{"formula": "quartz (silica)", "sg": "P3221, no. 154", "case": "Al(Si)-Cu(i) pair, charge +1, spin 1/2, about C1 symmetry, nucleus: O with 1 Si at 1.64 Å, 1 Al at 1.81 Å and 1 Cu at 1.99 Å, 1.99 Å from the atom with the most spin", "xc": "hybrid DFT (HSE06)", "p contribution to the site's PAW-sphere spin magnetisation [electrons]": 0.066}
{"formula": "m-hafnium oxide", "case": "As(Hf), charge 0, spin 1/2, about C1 symmetry, nucleus: O with 1 As at 1.81 Å and 2 Hf at 2.12 to 2.14 Å, 1.81 Å from the atom with the most spin", "xc": "hybrid DFT (HSE06)", "remark": "this charge is never the stable one", "p contribution to the site's PAW-sphere spin magnetisation [electrons]": 0.044}